Calculated properties

| Crystal | Space group | System | Functional | Ionization energy [eV] |
|---|---|---|---|---|
| Cr₂Ba₂CsF₁₁ | I4/mmm, #139 | (001) slab, a half-occupied layer of CsF termination above Cr, from the bulk band edges | HSE | 7.15 |
| Sr₂Sc₂B₄O₁₁ | P1̄, #2 | (102) slab, O termination above O and 2 O, from the bulk band edges | HSE | 6.95 |
| TaCuBaSe₄ | P2₁/m, #11 | (102) slab, Se (out of 3 Se) termination above Cu, Ta, Ba, Se, 2 Se (out of 3 Se) and 3 Se, from the bulk band edges | HSE | 5.26 |
| MgB₂C₂ | Pnnm, #58 | (011) slab, C termination above B, from the bulk band edges | r²SCAN | 3.65 |
| HfGe2F8 | C2/m | (201) surface, ending in Ge over 2 F and F, from the bulk band edges | HSE | 7.83 |
| MoNaSbO₅ | P2₁/c, #14 | (120) slab, O termination above O, Mo, Na, O, O and SbO, from the bulk band edges | r²SCAN | 7.29 |
| Zn₅SeS₄ | I4̄m2, #119 | (001) slab, a half-occupied layer of Zn termination above S, Zn, S, Zn, S, Zn and S, from the bulk band edges | r²SCAN | 5.72 |
| C₂₀H₂₆CoF₈N₄O₁₀ | P1̄, #2 | (100) slab, H termination above H (out of OH), C, CH, a half-occupied layer of H, N, C (out of CH₂), N (out of CN), H, a half-occupied layer of C₄H₄, C (out of CN), 2 H (out of CH₂), a half-occupied layer of H, H, 2 H, O (out of OH), 2 O and F, from the bulk band edges | HSE | 4.97 |
| SnCdSbP | Cc, #9 | (111̄) slab, a half-occupied layer of Sb termination above Cd, from the bulk band edges | HSE | 5.06 |
| In₂BaAs₂ | P2/m, #10 | (001) slab, In termination above As, from the bulk band edges | r2SCAN+rVV10 | 3.63 |
| Au₅Rb₇O₂ | Immm, #71 | (100) slab, Au5Rb7O2 termination above Au5Rb7O2, from the bulk band edges | HSE | 3.80 |
| CuSb2F12 | P-1 | (010) surface, ending in 2 F (out of 6 F) over Sb, 4 F (out of 6 F) and Cu, from the bulk band edges | HSE | 11.68 |
| FeMgCuLaO₆ | Pc, #7 | (010) slab, O termination above O and La, from the bulk band edges | HSE | 6.83 |
| MgSiAsP | Cc, #9 | (001) slab, a half-occupied layer of AsP termination above MgSi, from the bulk band edges | r²SCAN | 5.73 |
| zinc disulfide | Pa3̄, #205 | (110) slab, S termination above Zn (out of Zn₂S₂) and S, from the bulk band edges | HSE | 6.01 |
| BaLiCsP₂O₇ | P2₁/c, #14 | (001) slab, Cs termination above O, from the bulk band edges | r²SCAN | 5.52 |